r²SCAN+U+rVV10 predicts that LiCuO2 [R-3m] has a largest atomic magnetic moment of 0.99 μ_B, a magnetization of 0.00 T and a magnetic energy difference ΔE = E<sub>other</sub> − E<sub>FM</sub> (lowest-energy other order) of -12 meV per magnetic atom.
r²SCAN+U gives the scandium molybdenum oxide Sc<sub>3</sub>MoO<sub>7</sub> [C222<sub>1</sub>] (remark: the magnetic order is undecided) a largest atomic magnetic moment of 0.51 μ_B, a magnetization of 0.09 T and a magnetic energy difference ΔE = E<sub>other</sub> − E<sub>FM</sub> (lowest-energy other order) of 0.0 meV per magnetic atom.
r²SCANh predicts that the potassium lanthanum iridium oxide K<sub>3</sub>LaIrO<sub>6</sub> [R-3c] has a largest atomic magnetic moment of 1.17 μ_B, a magnetization of 0.00 T and a magnetic energy difference ΔE = E<sub>other</sub> − E<sub>FM</sub> (lowest-energy other order) of -5 meV per magnetic atom.
r²SCAN predicts that HfNi<sub>4</sub>Pt intermetallic [F-43m] has a largest atomic magnetic moment of 0.36 μ_B, a magnetization of 0.20 T, a magnitude of the spin polarisation P at the Fermi energy of 44 % and a magnetic energy difference ΔE = E<sub>other</sub> − E<sub>FM</sub> (lowest-energy other order) of 8 meV per magnetic atom.
r²SCAN+rVV10 gives the uranium nitride U<sub>4</sub>N<sub>7</sub> [Fd-3m] a largest atomic magnetic moment of 1.12 μ_B, a magnetization of 0.24 T and a magnetic energy difference ΔE = E<sub>other</sub> − E<sub>FM</sub> (lowest-energy other order) of 21 meV per magnetic atom.
r²SCAN gives Co<sub>2</sub>OsAl<sub>3</sub> intermetallic [P-3m1] (remark: the magnetic order is undecided) a largest atomic magnetic moment of 0.25 μ_B, a magnetization of 0.00 T, a magnitude of the spin polarisation P at the Fermi energy of 0.00 % and a magnetic energy difference ΔE = E<sub>other</sub> − E<sub>FM</sub> (lowest-energy other order) of -1 meV per magnetic atom.
r²SCAN predicts that the potassium sodium ruthenium oxide K<sub>2</sub>NaRuO<sub>5</sub> [P3<sub>1</sub>] has a largest atomic magnetic moment of 0.43 μ_B, a magnetization of 0.00 T and a magnetic energy difference ΔE = E<sub>other</sub> − E<sub>FM</sub> (lowest-energy other order) of -3 meV per magnetic atom.
r²SCAN+U predicts that the copper indium vanadium oxide CuIn<sub>3</sub>V<sub>4</sub>O<sub>16</sub> [P2/m] has a largest atomic magnetic moment of 1.03 μ_B, a magnetization of 0.00 T and a magnetic energy difference ΔE = E<sub>other</sub> − E<sub>FM</sub> (lowest-energy other order) of -4 meV per magnetic atom.
r²SCAN+rVV10 gives the cesium niobium antimonide Cs<sub>2</sub>Nb<sub>3</sub>Sb<sub>3</sub> [P-6m2] (remark: the magnetic order is undecided) a largest atomic magnetic moment of 0.30 μ_B, a magnetization of 0.00 T, a magnitude of the spin polarisation P at the Fermi energy of 0.00 % and a magnetic energy difference ΔE = E<sub>other</sub> − E<sub>FM</sub> (lowest-energy other order) of -1 meV per magnetic atom.
r²SCAN gives Ti4Au6N3 [P4/mmm] (remark: the magnetic order is undecided) a largest atomic magnetic moment of 0.75 μ_B, a magnetization of 0.00 T, a magnitude of the spin polarisation P at the Fermi energy of 0.00 % and a magnetic energy difference ΔE = E<sub>other</sub> − E<sub>FM</sub> (lowest-energy other order) of 0.0 meV per magnetic atom.
r²SCAN+rVV10 gives the titanium bismuth oxide Ti<sub>2</sub>BiO [P2<sub>1</sub>/m] a largest atomic magnetic moment of 0.76 μ_B, a magnetization of 0.00 T, a magnitude of the spin polarisation P at the Fermi energy of 0.00 % and a magnetic energy difference ΔE = E<sub>other</sub> − E<sub>FM</sub> (lowest-energy other order) of -8 meV per magnetic atom.
r²SCAN gives V<sub>4</sub>CoNi<sub>3</sub>Cu<sub>4</sub> intermetallic [P2/m] a largest atomic magnetic moment of 1.14 μ_B and a magnetic energy difference ΔE = E<sub>other</sub> − E<sub>FM</sub> (lowest-energy other order) of -39.5 meV per magnetic atom.
HSE06 predicts that the nickel vanadium oxide Ni<sub>6</sub>V<sub>2</sub>O<sub>9</sub> [P-31c] has a largest atomic magnetic moment of 1.68 μ_B, a magnetization of 0.00 T and a magnetic energy difference ΔE = E<sub>other</sub> − E<sub>FM</sub> (lowest-energy other order) of -40 meV per magnetic atom.
r²SCAN predicts that AlV2O4 [Imma] has a largest atomic magnetic moment of 1.83 μ_B, a magnetization of 0.00 T, a magnitude of the spin polarisation P at the Fermi energy of 0.00 % and a magnetic energy difference ΔE = E<sub>other</sub> − E<sub>FM</sub> (lowest-energy other order) of -175 meV per magnetic atom.
r²SCAN+rVV10 predicts that BaLaYSnOS [Cmcm] (remark: the magnetic order is undecided) has a largest atomic magnetic moment of 0.11 μ_B, a magnetization of 0.04 T and a magnitude of the spin polarisation P at the Fermi energy of 5 %.
r²SCAN gives the manganese indium carbide Mn<sub>3</sub>InC [Pm-3m] (remark: the magnetic order is undecided) a largest atomic magnetic moment of 3.19 μ_B, a magnetization of 0.00 T, a magnitude of the spin polarisation P at the Fermi energy of 0.00 % and a magnetic energy difference ΔE = E<sub>other</sub> − E<sub>FM</sub> (lowest-energy other order) of -0.8 meV per magnetic atom.